{"compound": "alpha-Bi2Se3", "system": "two-dimensional (2D) nanosheet, 2-layer stack", "method": "r2SCAN", "conduction band minimum below the vacuum level [eV]": 5.0}
{"compound": "rutile GeO2", "space_group": "P42/mnm", "system": "(100) surface, 11.1 Å film", "method": "PBE", "IP [eV]": 8.1}
{"compound": "GaInNAs", "space_group": "#160", "system": "neutral Ga on the In site (Ga_In), 28-atom cell, μi = μi(pure element)", "method": "PBE", "E_form [eV]": 0.0}
{"compound": "AlGaPSb", "space_group": "#160", "system": "substitutional Sn on the Sb site (Sn_Sb) (next to 1 Al and 3 Ga), substitution level 1/8", "method": "PBE", "density of states within about 0.4 eV of the Fermi energy [states/eV per atom]": 0.084}
{"compound": "Na4Ag2SbAs", "space_group": "Amm2", "method": "PBE", "remark": "doubtful", "average high-frequency dielectric constant": 12.27, "directionally averaged long-wavelength refractive index": 3.502}
{"compound": "AlIn2ScO6", "space_group": "#8", "method": "PBE", "a-axis lattice constant [Å]": 13.11, "lattice parameter b [Å]": 3.272, "lattice parameter c [Å]": 6.249}
{"compound": "wurtzite InAs", "space_group": "P63mc", "system": "(10-10) surface, 3.7 Å film", "experimental value": "InAs (F-43m): surface energy 0.43 J/m² (single crystal, (110) face, indentation)", "method": "PBEsol", "surface energy [J m⁻²]": 0.4}
{"compound": "SiC", "space_group": "#156", "system": "substitutional N on the C site (N_C) (site 3 of 5), substitution level 1/20", "method": "PW91", "remark": "doubtful", "total magnetic moment per cell [μ_B]": 0.121, "max. atomic spin moment ms [μ_B]": 0.005}